First-principles data

Formula	Space group	Case	Theory	Formation energy [eV per atom]
Ag2Au	Cmcm, orthorhombic	-	r2SCAN+D4	-0.04
Ti3WC4	P63/mmc, hexagonal	-	DFT (PBEsol)	-0.77
CsSc12Si2Te12	P2/m, monoclinic	-	r2SCAN+rVV10	-1.30
Hg13Se2	C2/m, monoclinic	-	r2SCAN meta-GGA	0.00
Y3IrO6	P21/c	-	HSE06 hybrid DFT	-2.86
PdHf8Ge3AsTe8	R-3m, rhombohedral	-	r2SCAN meta-GGA	-0.87
Zr4Au2C3	P-3m1, trigonal	-	r2SCAN meta-GGA	-0.86
Ba2AgPb2AsTe3	P-6m2, hexagonal	-	r2SCAN+rVV10	-0.97
Rb4Nb9O16	Cm, monoclinic	-	r2SCAN meta-GGA	-2.46
CaAl3	P21/m, monoclinic	spin polarization neglected	r2SCAN meta-GGA	-0.25
PbSn3(SO4)4F8	P1, triclinic	-	r2SCAN+rVV10	-1.76
Hf3Sn2N2	P-3m1, trigonal	-	r2SCAN meta-GGA	-1.10